DFT results

rhombohedral Cr₃Cu₂SbS₈ (R3̄m, no. 166), neutral S self-interstitial (Sᵢ), periodic cell with 28 atoms
functional: GAM
DOS near EF (about ±0.4 eV): 0.158 states/eV per atom
spin polarisation near the Fermi level: 24.77 %
total spin magnetic moment of the cell: 16.01 Bohr magnetons
maximum spin magnetic moment on a single atom: 3.126 Bohr magnetons

NbRh (P2/m)
functional: r²SCAN+SOC
DOS near EF (about ±0.4 eV): 0.925 states/eV per atom

Ga2Te5 (I4/m), Ru substituting for Ga, 1 in 8
functional: PBEsol+DMFT
largest screened d-shell local moment in the paramagnetic phase: 0.459 Bohr magnetons
largest equal-time local magnetic moment of any d shell: 1.424 Bohr magnetons

PdPt₂Te₆, (112̄0) thin film, film thickness ca. 10 Å, Miller–Bravais indices {10-10} in the hexagonal parent, S substitution at the outermost Te positions
functional: r²SCAN
DOS near EF (about ±0.2 eV): 0.522 states/eV per atom

Nb3VGa2C2 (P3m1), (11-20) surface, 7.7 Å film
functional: r²SCAN+D3(BJ)
remark: doubtful: it includes the strain energy of another functional's geometry
surface formation energy: 2.93 J m⁻²

tetragonal Rh₂HfY₂ (P4/mbm, no. 127), (100) surface plane, d_slab = 10.4 Å
functional: r²SCAN
DOS near EF (about ±0.2 eV): 0.929 states/eV per atom

monoclinic Cr₂Sr₃O₈ (C2, no. 5), (100) surface plane, d_slab = 8.6 Å
functional: PBEsol+DMFT
largest screened d-shell local moment in the paramagnetic phase: 1.837 Bohr magnetons
largest equal-time local magnetic moment of any d shell: 2.240 Bohr magnetons

orthorhombic Sn₂Cu₃PdCo₂ (Fmmm, no. 69)
functional: r²SCAN
calculated Eg: 0.00 eV

MoAl (Fd-3m)
functional: r²SCAN+SOC
remark: doubtful: it includes the strain energy of another functional's geometry
formation energy per atom: -0.24 eV atom⁻¹

monoclinic GaIn₄BAs₆ (Pm, no. 6)
functional: HSE06
remark: doubtful: it includes the strain energy of another functional's geometry
energy relative to the composition-weighted average of In₅BAs₆ and Ga₅BAs₆ in their Pm forms: 12.80 meV per atom

orthorhombic VCl₂I (Amm2, no. 38), Pb substituting for vanadium (Pb_{V}), 1-in-8 replacement
functional: r²SCAN+rVV10
spin polarisation near the Fermi level: 92.21 %
total spin magnetic moment of the cell: 13 Bohr magnetons
maximum spin magnetic moment on a single atom: 1.900 Bohr magnetons

tetragonal Hg₅Mn₂ (P4/mbm, no. 127)
functional: r²SCAN
DOS near EF (about ±0.4 eV): 0.462 states/eV per atom
spin polarisation near the Fermi level: -30.29 %
maximum spin magnetic moment on a single atom: 4.279 Bohr magnetons
experiment: ordered moment = 4.5 μB (tetragonal, for Mn, 4.2 K)

Mg2Ni3O8 (C2/m), S substituting for O (next to 1 Mg and 2 Ni), 1 in 16
functional: r²SCAN
a-axis lattice constant: 9.607 angstrom
length of lattice vector b: 5.728 angstrom
length of lattice vector c: 4.827 angstrom
avg. dopant–NN distance (3 neighbors): 1.983 angstrom
relative change in volume per atom: 3.399 %

rhombohedral Al₂Ga₄PAs₅ (R3, no. 146), Se substituting for As (SeAs) (site 2 of 3), 1-in-20 replacement
functional: GAM
remark: doubtful: it includes the strain energy of another functional's geometry
energy of substitution: 0.40 eV

tetragonal NiPt₂CoFe₂ (P4mm, no. 99), (110) surface plane, d_slab = 5.6 Å
functional: HSE06
remark: doubtful
spin polarisation near the Fermi level: -40.90 %

TiCoNiZn (F-43m), (110) surface, 10.2 Å film
functional: LDA
remark: doubtful: it includes the strain energy of another functional's geometry
surface formation energy: 2.24 J m⁻²

triclinic AgV₂O₆ (P1̄, no. 2)
functional: HSE06
maximum spin magnetic moment on a single atom: 0.550 Bohr magnetons

hexagonal AlGa₂Zr₆ (P6̄2m, no. 189)
functional: r²SCAN+SOC
remark: doubtful: it includes the strain energy of another functional's geometry
formation energy per atom: -0.44 eV atom⁻¹

Ta5Fe (P4/mmm), (101) surface, 9.1 Å film
functional: r²SCAN
average distance from each atom to its closest neighbor: 2.676 angstrom
film thickness t from the outermost nuclear positions: 7.875 angstrom
min. internuclear distance: 2.512 angstrom

rhombohedral IrKSe₂ (R3̄m, no. 166), (112̄0) surface plane, d_slab = 11.6 Å
functional: HSE06
electron affinity χ: 2.92 eV

hexagonal MnZr₃Sc₃Sb₂ (P6̄2m, no. 189), neutral Sb vacancy (VSb), periodic cell with 27 atoms
functional: HSE06
DOS near EF (about ±0.4 eV): 0.574 states/eV per atom
spin polarisation near the Fermi level: 43.95 %
total spin magnetic moment of the cell: 6.162 Bohr magnetons
maximum spin magnetic moment on a single atom: 3.702 Bohr magnetons

cubic SnTiBa₂O₆ (Fm3̄m, no. 225), S substituting for O (SO), 1-in-24 replacement
functional: r²SCAN
avg. dopant–NN distance (2 neighbors): 2.296 angstrom
relative change in volume per atom: 3.432 %

Ca5GaGe2 (I4/mcm), Si substituting for Ge, 1 in 8
functional: HSE12s
DOS near EF (about ±0.4 eV): 0.512 states/eV per atom

monoclinic Pd₃AsSe (C2/m, no. 12), (001) surface plane, d_slab = 12.8 Å
functional: HSE06
workfunction: 4.92 eV

monoclinic ordered Ga₀.₄Al₀.₆P₀.₂Sb₀.₆As₀.₂ (C2, no. 5)
functional: r²SCAN
remark: doubtful
electron band mass: 0.19 m_0

BaCa2Mg2Sn2 (R-3m), Pb substituting for Mg, 1 in 8
functional: r²SCAN
energy of substitution: 0.35 eV

cubic PtS₂ (Fd3̄m, no. 227), (001) surface plane, d_slab = 7.5 Å
functional: TPSS
remark: doubtful: it includes the strain energy of another functional's geometry
surface formation energy: 0.79 J m⁻²

trigonal ZrHf₇C₃N₅ (P3m1, no. 156), O substituting for N (ON) (site 1 of 5), with 20% oxygen
functional: optB88-vdW
DOS near EF (about ±0.4 eV): 0.277 states/eV per atom

tetragonal In₂CuPSe₂ (I4̄m2, no. 119), (100) surface plane, d_slab = 4.1 Å
functional: r²SCAN
calculated min. direct gap: 0.715 eV

ilmenite TiNiO₃ (R3̄, no. 148), (112̄0) surface plane, d_slab = 5.0 Å
functional: PBEsol
remark: not the ground state
ionization potential (IP): 5.67 eV

orthorhombic AlAg (Pmmn, no. 59), (001) surface plane, d_slab = 18.9 Å
functional: PET-OMat-S (machine-learned potential)
surface formation energy: 1.12 J m⁻²

Hf₃S₂SeTe₃, neutral Se vacancy (VSe) in a sheet, periodic cell with 36 atoms
functional: r²SCAN
remark: doubtful
total spin magnetic moment of the cell: 0.500 Bohr magnetons
maximum spin magnetic moment on a single atom: 0.031 Bohr magnetons